Calculated properties

SrCo2Al9 (space group P6/mmm) was studied in PBEsol+SOC, where its electronic density of states near the Fermi level (within about 0.4 eV) equals 0.205 states/eV per atom.
Within DFT-PBEsol, the lead indium zinc phosphide Pb₃In₂Zn₂P₄ (space group P-3m1, no. 164) is found to have an electronic density of states near the Fermi level (within about 0.4 eV) of 0.283 states/eV per atom.
Within DFT (LDA), the lead cadmium tin telluride Pb₂CdSnTe₄ (space group P4/mmm, no. 123) (P4mm ordered phase, 57% dissimilar pairs) (remark: doubtful) is found to have an electronic density of states near the Fermi level (within about 0.4 eV) of 0.207 states/eV per atom.
Within DFT-r2SCAN, the Sr-Pt-Pb compound SrPtPb (space group P2₁3, no. 198) is found to have an electronic density of states near the Fermi level (within about 0.4 eV) of 0.475 states/eV per atom.
the chromium boride Cr₅B₃ (space group I4/mcm, no. 140) (strained +2.25% in shear between [001] and [100]) was studied in DFT-r2SCAN, where its electronic density of states near the Fermi level (within about 0.4 eV) equals 0.748 states/eV per atom, its elastic strain energy equals 3.268 meV per atom and its shear stress equals 5.123 GPa.
MnIrCoAl (space group P42/mmc) was studied in DFT-HSE06, where its electronic density of states near the Fermi level (within about 0.4 eV) equals 0.468 states/eV per atom, its spin polarization P close to the Fermi level equals -26.25 % and its maximum local spin moment equals 3.825 μ_B.
Within DFT-PBEsol, the Th-Bi compound ThBi (space group Imma, no. 74) is found to have an electronic density of states near the Fermi level (within about 0.4 eV) of 1.009 states/eV per atom, a highest Gamma-point phonon wavenumber of the calculated cell of 131.6 cm-1 and a total energy with respect to the R-3m-ordered phase of -83.13 meV per atom.
Pd2AuSn (space group Pmmm) was studied in DFT (LDA), where its electronic density of states near the Fermi level (within about 0.4 eV) equals 0.518 states/eV per atom.
Within mBEEF, the lanthanum bismuth telluride La₄Bi₃Te (space group P2/c, no. 13) ((100) biaxial strain, ε = +1%) is found to have an electronic density of states near the Fermi level (within about 0.4 eV) of 0.396 states/eV per atom.
Within DFT-PBEsol, the Rh-Fe compound Rh₅Fe (space group P4/mmm, no. 123) is found to have an electronic density of states near the Fermi level (within about 0.4 eV) of 1.338 states/eV per atom, a Voigt–Reuss–Hill shear modulus of 155.6 GPa, a VRH Young's modulus of 389.6 GPa, an elastic modulus C11 of 498.0 GPa, an elastic modulus C12 of 109.2 GPa and an elastic modulus C13 of 185.1 GPa.
Au4SnGeSb2 (space group Imma) (Imma order with 46% unlike pairs) was studied in r2SCAN+SOC, where its electronic density of states near the Fermi level (within about 0.4 eV) equals 0.404 states/eV per atom.
the iron indium tin oxide FeIn₂SnO₆ (space group R-3, no. 148) (ferromagnetic configuration) was studied in DFT-PBEsol, where its electronic density of states near the Fermi level (within about 0.4 eV) equals 0.382 states/eV per atom, its spin polarization P close to the Fermi level equals -91.76 % and its maximum local spin moment equals 3.590 μ_B.